SiMe(NMe2)3 adsorbed on α-cristobalite SiO2(101) with 4.9 single silanols per nm², not dissociated, surface concentration 0.61E14 cm-2
functional: RPBE-D3//r2SCAN+rVV10
remark: the same calculation in r2SCAN+rVV10 missed its lab check
adsorption energy (negative if bound): -0.97 eV